| compound | space group | case | theory | remark | result |
|---|---|---|---|---|---|
| Pd2GeSi | Fm-3m | - | PBEsol+DMFT | - | largest long-lived d-shell local moment in the paramagnetic state 0.011 Bohr magnetons; largest instantaneous d-electron local moment 0.751 Bohr magnetons; quasiparticle mass renormalization 1.013 |
| Al5PAs3Sb | Imm2 | - | DFT (r2SCAN) | doubtful | conduction-band effective mass 0.36 m₀ |
| TlLi2AsI6 | R-3 | - | DFT (PBEsol) | - | static relative permittivity 17.4 |
| SnCu2La2 | Immm | - | hybrid DFT (HSE06) | - | D(E) averaged from about 0.2 eV below to about 0.2 eV above EF 0.603 states/eV per atom |
| Ag2Au2Mg4SrBa | Amm2 | - | SCAN+rVV10 | - | formation energy -0.54 eV per atom |
| TiZrTe4 | P2/m | uniaxial strain ε = -1% along [001] | HSE03+SOC | doubtful | D(E) averaged from about 0.2 eV below to about 0.2 eV above EF 0.236 states/eV per atom |
| Ca4O4BrCl3 | Cm | - | MACE-MPA-0+D3(BJ) (machine-learned potential) | - | formation energy -2.43 eV per atom |
| GaRbCs2F6 | C2/m | - | DFT (r2SCAN) | - | conduction-band effective mass 0.45 m₀ |
| BiIn4 | P-3m1 | uniaxial strain ε = -1.6% along [1-100] | DFT (r2SCAN) | - | average lateral strain 0.708 % |
| AgLi3Ba4As4 | Imm2 | - | HISS+SOC | - | calculated VBM–CBM gap 1.44 eV |
| Sr2LiNS | P4/mmm | - | rMGGAC | - | median of the energy distribution of optical transitions 5.816 eV |
| Al4CuRu | R-3m | - | HSE12 | - | calculated VBM–CBM gap 0.00 eV |
| Hg2Tl2RbCsS4 | P2 | +1% biaxial strain in (001), no Poisson relaxation | hybrid DFT (HSE06) | - | calculated direct band gap 2.276 eV |
| Pb3Pt5 | Cmmm | - | hybrid DFT (HSE06) | - | formation energy -0.10 eV per atom |
| SnCd3S2Se2 | Cmmm | same cell size and shape as Pb3SnS2Se2 | vdW-DF-cx | - | D(E) averaged from about 0.2 eV below to about 0.2 eV above EF 0.163 states/eV per atom |
| PdCuZr4As6 | I-42m | - | DFT (r2SCAN) | - | calculated VBM–CBM gap 0.00 eV |